Simulation summary

[r²SCAN+rVV10] AgAl2CuTe4 in I-4: net magnetization = 0.0 μB/atom
[r²SCAN+rVV10] BrTb in R-3m (remark: 4f moments left out): net magnetization = 0.0 μB/atom
[r²SCAN+rVV10] Pt8Sc in I4/mmm: net magnetization = 0.0 μB/atom
[DFT-HSE06] ZnBeSi2N4 in I-4: net magnetization = 0.0 μB/atom
[DFT-r2SCAN] ScSnTi2 in Cmcm: net magnetization = 0.0 μB/atom
[DFT-HSE06] Ni16Ti7SnO32 in P-43m (remark: the magnetic order is undecided): net magnetization = 0.3 μB/atom
[r²SCAN+rVV10] AgAs3Ge2 in Cc: net magnetization = 0.0 μB/atom
[DFT-r2SCAN] AlRuTi2 in P4/mmm (remark: the magnetic order is undecided): net magnetization = 0.0 μB/atom
[DFT-r2SCAN] GaH3V3 in Pm-3n: net magnetization = 0.0 μB/atom
[r²SCANh] ordered Hf1.75Ti0.25CN4 in P3m1: net magnetization = 0.0 μB/atom
[r²SCAN+rVV10] Cs3CuS2 in R-3c: net magnetization = 0.0 μB/atom
[DFT-r2SCAN] Mn7Ru3 in P21: net magnetization = 0.3 μB/atom